DFT results

Crystal; System; Method; Remark; Energy change on moving Ge from the film's middle to the site, negative if favorable [eV per Ge]
free-standing rutile (P42/mnm) TiO2(110) slab with 6 cation layers; unpassivated slab, 2×1 in-plane supercell, 1 Ge in place of Ti per 38 Å², dopants in the second cation plane; r²SCAN+rVV10; this method missed its lab check; -0.017